DFT results

Task: estimate the r²SCAN result for Sn on In's site next to a vacancy of In in InGaZnO4 in P2/m (Ga and Zn ordered in rows, charge -2, on the In site with 6 O at 2.15 to 2.21 Å and the In site with 6 O at 2.17 to 2.23 Å).
Answer: Bader charge of O (one atom 3.5 Å from the defect's centre) -1.29 e, Bader charge of O (one atom 3.6 Å from the defect's centre) -1.31 e, Bader charge of O (one atom 3.8 Å from the defect's centre) -1.26 e, Bader charge of O (one atom 3.9 Å from the defect's centre) -1.29 e, Bader charge of In (one atom 4.2 Å from the defect's centre) 1.94 e and Bader charge of In (one atom 4.3 Å from the defect's centre) 1.93 e